First-principles data

compound	symmetry	system	method	formation energy [eV]
HfTiW14	Cmmm, No. 65	neutral tungsten vacancy (site 5 of 6), 32-atom cell, from the pure elements	DFT (PBEsol)	4.67